Calculated properties

Q: What does r2SCAN+rVV10 give for IrMo3Te5 (space group P-1)?
A: The average volume per atom is 27.3 A^3/atom.

Q: What does r2SCAN+rVV10 give for Sn2O (space group P-1)?
A: The average volume per atom is 23.7 A^3/atom.